Calculated properties

Compound & Symmetry & Case & Functional & Electron work function [eV] \\
\hline
monoclinic Al3CuAg4 & P2/m & (110) slab, 7.4 Å thick layer & HSE06 & 4.5 \\
tetragonal Hf4GeSi & P4/mcc & (101) slab, 6.1 Å thick layer & r²SCAN & 3.4 \\
VInF3 & C2/m & (110) surface, 11.1 Å film & r²SCAN+D3(BJ)-ATM & 4.0 \\
orthorhombic GaCo6Fe5 & Immm & (001) slab, 11.9 Å thick layer & PBEsol & 5.1 \\
CaLa2Ni4Ga2 & C2/m & (110) surface, 7.6 Å film & HSE06 & 2.8 \\
orthorhombic Si3C & Cmcm & (001) slab, 6.6 Å thick layer & HSE06 & 4.9 \\
orthorhombic Pt6MnMg5 & Immm & (001) slab, 18.7 Å thick layer & HSE06 & 4.0 \\
CoVS3 & P21/m & (100) surface, 5.8 Å film & GAM & 5.6 \\
rhombohedral Ga4Ni3Sr3 & R3m & (11-20) slab, 20.5 Å thick layer & r²SCAN & 2.9 \\
orthorhombic GaIrGe2 & Cmcm & (110) slab, 10.7 Å thick layer & PBEsol & 4.5 \\
tetragonal ZnIr2Cr & P4/mmm & (110) slab, 3.8 Å thick layer & HSE06 & 4.9 \\
hexagonal Ni5Si & P-62m & (10-10) slab, 7.3 Å thick layer & PBEsol & 4.7 \\